We ran HISS on O interstitial in amorphous InGaZnO4 (cooling rate 3 K/ps) (at a site where it rests at charge 0 as a peroxide ion, with O bonded to Zn at 2.08 Å, Ga at 2.20 Å, Zn at 2.21 Å, and O bonded to Ga at 1.93 Å, In at 2.20 Å, Fermi level at the conduction band minimum, against ½O2) (remark: a learned potential made the glass; not checked against measurements, and a related check on crystals missed; one site in one model) and found that its formation energy of the defect in the 0 charge state is 0.64 eV and its formation energy of the defect in the -2 charge state is -1.48 eV.

We ran r2SCAN+rVV10//rev-vdW-DF2 on CH2C(O)O adsorbed on Rh(111) (remark: the same calculation in rev-vdW-DF2 missed its lab check; the slab's lower magnetic state isn't used) and found that its energy of formation from CH4(g), H2O(g) and H2(g) is 2.36 eV.

When CH2C(C)CH adsorbed on Ru(0001) precovered with 3.9 CN per nm² (1.02 nm² cell) is calculated with optB88-vdW//rev-vdW-DF2 (remark: the same calculation in rev-vdW-DF2 missed its lab check on clean surfaces), the formation energy relative to CH4(g) and H2(g) is 4.53 eV and the E_ads − E_ads(clean surface), positive if weaker is 0.46 eV.

We ran optB88-vdW//rev-vdW-DF2 on adsorbed H atom on H-precovered Mo(110), precoverage 9.1 × 10¹⁴ cm⁻² (1.75 nm² of surface per periodic cell) (remark: the same calculation in rev-vdW-DF2 missed its lab check on clean surfaces) and found that its formation energy with H2(g) as the reference state is -0.70 eV.